First-principles data

Ga4As2PBi [P-42m] by PBEsol+D3 => energy of mixing from Ga4As3Bi and Ga4P3Bi in the P-43m structure 2.309 meV/atom